1. PbO2 [I4/m], -4.5% uniaxial strain along [110], other dimensions held: DSH+SOC calculated bandgap energy 2.5 eV [measured: unstrained PbO2 (β, P42/mnm): optical gap = 1.7 eV]